DFT results

MACE-MPA-0 (machine-learned potential) predicts that SrLaZn₃In [P3m1] (remark: without LO-TO splitting) has a highest optical phonon frequency at Γ of 156 cm^-1.

DFT (PBEsol) gives molybdenum monocarbide [Cmcm] (under 8 GPa pressure) (remark: without LO-TO splitting) a highest optical phonon frequency at Γ of 580 cm^-1.